Simulation summary

Crystal, Symmetry, Functional, Remark, Formation energy from the elements [eV atom⁻¹], experiment
Au₃La, P4/mmm, GGA-PBEsol, -, -0.43, -
Ge₃P₄, P6₃/m, PET-OMat-S (machine-learned potential), -, 0.23, -
In2O3, Pnma, optB88-vdW, doubtful: it includes the strain energy of another functional's geometry, -1.60, In2O3 (Ia-3): formation enthalpy = -221.3 kcal/mol (298 K)
MnSnTi2O6, R3, DFT-LDA, doubtful: it includes the strain energy of another functional's geometry, -2.55, -
Ir₃Ru₂PtSi₃, Amm2, PET-OMat-S (machine-learned potential), -, -0.36, -
Cu₂AgIn, F4̄3m, vdW-DF-C09, -, 0.09, -
CdB2HfO6, R-3, GGA-PBEsol, -, -2.54, -
ScYO₃, R3̄c, r²SCAN, -, -3.58, -
Y₃Ge₆N₁₁, P4bm, GGA-PBE, doubtful: it includes the strain energy of another functional's geometry, -0.49, -
GaIn₂BP₄, Pm, PET-OMat-S (machine-learned potential), -, -0.07, -
WS₃, Cmce, GGA-PBE, -, -0.35, -
zinc-blende SrO, F4̄3m, PBE+D3, -, -2.61, SrO (Fm-3m): formation enthalpy = -592 kJ/mol (298 K)
Al₅GaN₆, P3m1, MACE-MPA-0+D3(BJ) (machine-learned potential), -, -1.40, -
NbVN₂, P4/mmm, GGA-PBE, doubtful: it includes the strain energy of another functional's geometry, -0.94, -
Sr₂ZrPbO₆, P4/mmm, MACE-MPA-0+D3(BJ) (machine-learned potential), -, -2.65, -
ordered Nb₀.₈Ta₀.₂N, I4/mmm, GGA-PBE, -, -0.95, -